Computed values

Crystal	Case	Theory	Remark	Result
surface reaction HCOOH_ads → HCOO_ads + H_ads on Rh(111) with 4.0 × 10¹⁴ cm⁻² of preadsorbed C	surface cell area 1.01 nm²	r2SCAN+rVV10//rev-vdW-DF2	the same calculation in rev-vdW-DF2 missed its lab check on clean surfaces' barriers; the slab's lower magnetic state isn't used; the clean surface's value is doubtful	ΔΔE_TS (covered − clean, each vs. gas phase) 0.23 eV
reaction between adsorbed NH3 and adsorbed Br giving adsorbed NH2 and adsorbed HBr on Si-terminated C49-TiSi2(021) (indexed with a < c < b)	-	RPBE//rev-vdW-DF2	not checked against measurements	reaction energy relative to isolated adsorbed species, without coadsorbate interactions 0.55 eV
the reaction CH3C(CH2)CH2* + O* → CH3C(CH)CH2* + OH* on Mo(110)	-	RPBE//rev-vdW-DF2	-	activation energy relative to the separately adsorbed reactants 1.41 eV
densified a-SiO2	one H2 molecule, min.-energy site, 1 cell, d(center–nearest atom) = 2.64 Å in pristine glass, min. contact d(H···O) = 2.47 Å	PBE0-D3(BJ) on r2SCAN+rVV10 geometries	not checked against measurements; the glass is a bond-switching model	E(host + dissolved gas) − E(host) − E(free gas) -0.06 eV
a-InGaZnO4 (low density, 5.24 g/cc)	Zn atom (bonded to 4 O; to 5 O without the defect; 2.91 Å from the defect) at an O vacancy holding two H (charge +2; as one H on metal and a hydroxyl; the missing O was bonded to 2 In and 2 Zn; nearest metals In at 2.0 Å, In at 2.2 Å, Zn at 2.2 Å, Zn at 2.3 Å and Ga at 3.4 Å)	HSE06 on r2SCAN geometries	such values missed their lab check; a learned potential made the glass	⁶⁷Zn NQCC (C_Q) -25.5 MHz
gaseous Fe(CO)(NO)2⁺	doublet, cation of: carbonyldinitrosyliron	ωB97X-D3(BJ)	-	Hirshfeld atomic charge of Fe 0.45 e; Hirshfeld fragment charge of CO 0.27 e; least positive Hirshfeld charge on one nitrosyl ligand 0.13 e; most positive Hirshfeld charge on one nitrosyl ligand 0.16 e; Hirshfeld spin population on the Fe atom 2.80; Hirshfeld spin population of the CO ligand 0.05
gas-phase dissociative electron attachment e⁻ + Si(allyl)Me3 → Si(allyl)Me2⁻ (rearranged) + CH3	-	r2SCAN-D4//ωB97X-D3(BJ)	not checked against measurements	minimum energy thermochemically required for the reaction at 0 K 2.68 eV
fivefold site on the (100) surface of ScF3	reaction Sc(NH3)* + NH3(g) → Sc(NH3)2* at a top Sc atom (originally bonded to 5 F), 1.62 nm² surface cell	r2SCAN+rVV10	not checked against measurements; a state may be metastable	ΔE_uptake of the ligand -0.63 eV